DFT-PBEsol predicts that a P adatom on Mo(100) (remark: not checked against measurements) has an adsorption energy relative to the free atom (negative = bound) of -7.410 eV. RPBE gives an isolated W adatom on Cu(100) under 3% biaxial compressive strain (remark: the same calculation in r2SCAN+rVV10 missed its lab check on metal adatoms; the adatom is metastable, as it's lower once it enters or rearranges the surface; functionals disagree on its spin) an adsorption energy relative to the free atom (negative = bound) of -2.994 eV. RPBE predicts that a Sb adatom on Ta(110) (remark: not checked against measurements) has an adsorption energy relative to the free atom (negative = bound) of -4.058 eV. RPBE gives an isolated Cu adatom on a pseudomorphic Co monolayer on Rh(111) (remark: the same calculation in r2SCAN+rVV10 missed its lab check on metal adatoms; the added element's arrangement is assumed) an adsorption energy relative to the free atom (negative = bound) of -2.684 eV. rev-vdW-DF2 predicts that a single Y adatom on monolayer 1T-SnS2 (remark: the same calculation in r2SCAN+rVV10 missed its lab check on metal adatoms) has an adsorption energy relative to the free atom (negative = bound) of -6.236 eV. rev-vdW-DF2 gives an isolated Cr adatom on the clean (001) surface of tetragonal β-Mo2N-type W2N (remark: the same calculation in r2SCAN+rVV10 missed its lab check on metal adatoms; the adatom is metastable, as it's lower once it enters or rearranges the surface; the surface is metastable, as it has a lower form) an adsorption energy relative to the free atom (negative = bound) of -2.965 eV. r2SCAN+rVV10 gives a single Ti adatom on Ir(111) under 3% of biaxial compression (remark: this method missed its lab check on metal adatoms) an adsorption energy relative to the free atom (negative = bound) of -6.141 eV. RPBE gives isolated Pt_ad on Ni(111) (biaxial tension, ε = 1.5%) (remark: the same calculation in r2SCAN+rVV10 missed its lab check on metal adatoms; the adatom is metastable, as it's lower once it enters or rearranges the surface) an adsorption energy relative to the free atom (negative = bound) of -4.147 eV. RPBE gives a single Ag adatom on W(211) (remark: the same calculation in r2SCAN+rVV10 missed its lab check on metal adatoms) an adsorption energy relative to the free atom (negative = bound) of -2.518 eV. DFT-PBEsol gives an In adatom on Pt(111) (remark: the same calculation in r2SCAN+rVV10 missed its lab check on metal adatoms) an adsorption energy relative to the free atom (negative = bound) of -4.049 eV. RPBE predicts that a single Co adatom on the Al_0.75Si_0.25 top layer of Al(111) (remark: the same calculation in r2SCAN+rVV10 missed its lab check on metal adatoms; the adatom is metastable, as it's lower once it enters or rearranges the surface; it's partly embedded in the top layer; the added element's arrangement is assumed) has an adsorption energy relative to the free atom (negative = bound) of -4.267 eV. r2SCAN+rVV10 predicts that a Zn adatom on Au(111) (remark: this method missed its lab check on metal adatoms) has an adsorption energy relative to the free atom (negative = bound) of -1.414 eV. HSE06+D3(BJ)//r2SCAN+rVV10 gives a single Ir adatom on monolayer h-BN under 1.5% of biaxial tension (remark: the same calculation in r2SCAN+rVV10 missed its lab check on metal adatoms; functionals disagree on its spin) an adsorption energy relative to the free atom (negative = bound) of -0.860 eV. DFT-PBEsol gives a single Ni adatom on Pd(100) (remark: the same calculation in r2SCAN+rVV10 missed its lab check on metal adatoms) an adsorption energy relative to the free atom (negative = bound) of -4.562 eV. r2SCAN+rVV10 predicts that a single Ge adatom on Hf(0001) (remark: not checked against measurements; the slab's magnetism may be an artefact) has an adsorption energy relative to the free atom (negative = bound) of -4.912 eV. RPBE gives a Zr adatom on Zn(0001) (remark: the same calculation in r2SCAN+rVV10 missed its lab check on metal adatoms) an adsorption energy relative to the free atom (negative = bound) of -3.633 eV.